| Compound | System | Method | Remark | Length of the new H-O bond in the product [Å] | Length of the new P-Si bond in the product [Å] |
|---|---|---|---|---|---|
| dried amorphous SiO2, with strained, exposed Si and 1.4 free OH per nm² | reaction PH2(tBu) → C4H10P* + H* (by P-H scission, with the H going to the surface's O, opening one of the surface's Si-O bonds; PH2(tBu) = (tert-butyl)phosphine), 1.45 nm² cell | r2SCAN+rVV10 | one patch of a glass that a learned potential made; the slab has a lower form | 0.97 | 2.24 |